C₂H₆K₃O₈P (space group No. 2) by r²SCAN+rVV10 => electron mass (at 17° from a) 0.71 m_e, electron mass (at 20° from b) 0.88 m_e, electron mass (at 21° from [1−1−1]) 1.1 m_e
C₁₇H₁₄ClNO₅ (space group No. 2) by r²SCAN+rVV10 => electron mass (along a) 14 m_e
Ag₂Cs₃F₉Na (space group No. 164) by r2SCAN => electron mass (in the ab plane) 2.3 m_e, electron mass (along c) 29 m_e
Ba2Cu2US5 (space group C2/m) by r2SCAN => electron mass (along b) 3.0 m_e, electron mass (at 17° from the normal to the ab plane) 9.0 m_e, electron mass (at 17° from a) 28 m_e
Li₄O₆SnV (space group No. 5) by r²SCAN+U => electron mass (at 4° from a) 2.7 m_e, electron mass (at 4° from the normal to the ab plane) 9.9 m_e, electron mass (along b) 47 m_e
Li2C2N8·2H2O (space group P-1) by r²SCAN+rVV10 => electron mass (at 2° from a) 2.8 m_e, electron mass (at 13° from [011]) 19 m_e, electron mass (at 12° from [01−1]) 26 m_e
N₆PuSm₂Sr₃ (space group No. 12) by r2SCAN => electron mass (at 2° from [101]) 3.6 m_e, electron mass (along [10−1]) 6.7 m_e, electron mass (along b) 8.5 m_e
ordered LiCd₀.₅Zn₀.₅P (space group No. 160) by r2SCAN => electron mass (in the ab plane) 0.16 m_e, electron mass (along c) 0.17 m_e
Br₅CsK₂Mn (space group No. 140) by r²SCAN+U+rVV10 => electron mass (in the ab plane) 5.7 m_e, electron mass (along c) 5.1 m_e
Br₈Fe₂KNi (space group No. 1) by r²SCAN+U+rVV10 => electron mass (at 4° from [1−10]) 2.7 m_e, electron mass (at 4° from [110]) 15 m_e
C₄H₈Li₂O₈ (space group No. 2) by r²SCAN+rVV10 => electron mass (at 2° from [10−1]) 3.0 m_e, electron mass (at 20° from [101]) 4.8 m_e, electron mass (at 4° from the normal to the ac plane) 32 m_e
ordered Sr₀.₅Ca₀.₅Te (space group No. 194) by r²SCAN+rVV10 => electron mass (in the ab plane) 0.50 m_e, electron mass (along c) 0.36 m_e
GdK₂O₈RbTa₂ (space group No. 164) by r2SCAN => electron mass (in the ab plane) 0.49 m_e, electron mass (along c) 0.67 m_e
CuPS₄Sr (space group No. 82) by r²SCAN+rVV10 => electron mass (in the ab plane) 2.4 m_e, electron mass (along c) 2.3 m_e
Ba2BeSb2 (space group Ibam) by r²SCAN+rVV10 => electron mass (along c) 0.20 m_e, electron mass (along b) 0.89 m_e, electron mass (along a) 1.1 m_e
AcAtO (space group No. 129) by r²SCAN+rVV10 => electron mass (in the ab plane) 0.24 m_e, electron mass (along c) 0.54 m_e
AsBa₂LiO (space group No. 11) by r²SCAN+rVV10 => electron mass (along b) 0.28 m_e, electron mass (at 3° from c) 0.55 m_e, electron mass (at 3° from the normal to the bc plane) 3.1 m_e
Cs2KScSb2 (space group Ibam) by r²SCAN+rVV10 => electron mass (along c) 2.6 m_e, electron mass (along b) 4.5 m_e, electron mass (along a) 8.9 m_e
CdCl₆Pu (space group No. 12) by r²SCAN+rVV10 => electron mass (at 3° from [10−1]) 5.7 m_e, electron mass (at 3° from [101]) 12 m_e
KLi₂S₆Sb₃ (space group No. 12) by r2SCAN => electron mass (along b) 0.19 m_e, electron mass (at 20° from the normal to the ab plane) 0.56 m_e, electron mass (at 4° from [10−1]) 2.7 m_e
α-hafnium nitride bromide by r²SCAN+rVV10 => electron mass (along b) 0.32 m_e, electron mass (along a) 0.39 m_e
δ-yttrium disilicate (space group No. 62) by r2SCAN => electron mass (along b) 0.46 m_e, electron mass (along c) 0.51 m_e, electron mass (along a) 0.51 m_e
Ba2ZnSe2F2 (space group P-4m2) by r2SCAN => electron mass (in the ab plane) 0.27 m_e, electron mass (along c) 0.74 m_e
Be₂Cm₂GeO₇ (space group No. 113) by r2SCAN => electron mass (in the ab plane) 0.44 m_e, electron mass (along c) 0.50 m_e
CuGd₂KS₄ (space group No. 63) by r2SCAN => electron mass (along a) 0.38 m_e, electron mass (along b) 1.1 m_e, electron mass (along c) 3.5 m_e
Ca₂InLiO₄ (space group No. 10) by r2SCAN => electron mass (at 19° from the normal to the ab plane) 0.41 m_e, electron mass (across that direction) 0.37 m_e
AgCl₆SeTl (space group No. 149) by r²SCAN+rVV10 => electron mass (in the ab plane) 1.6 m_e, electron mass (along c) 0.94 m_e
K3TcO5 (space group P3121) by r2SCAN => electron mass (in the ab plane) 3.1 m_e
Cl₆CoCsNi (space group No. 149) by r²SCAN+U+rVV10 => electron mass (in the ab plane) 18 m_e, electron mass (along c) 28 m_e
BrSSrTl (space group No. 160) by r²SCAN+rVV10 => electron mass (in the ab plane) 1.4 m_e, electron mass (along c) 2.3 m_e
C₃H₆ClNO (space group No. 14) by r²SCAN+rVV10 => electron mass (at 10° from the normal to the bc plane) 1.4 m_e, electron mass (at 10° from c) 3.6 m_e, electron mass (along b) 5.7 m_e
Cr₃FO₁₂Sr₅ (space group No. 173) by r²SCAN+U => electron mass (in the ab plane) 14 m_e, electron mass (along c) 11 m_e